We ran r2SCAN+rVV10 on a (1 1 -4)-oriented Al4CdAs4S surface in #8 and found that its ionisation energy I at the semilocal level is 5.68 eV and its semi-local DFT electron affinity (EA) is 3.66 eV.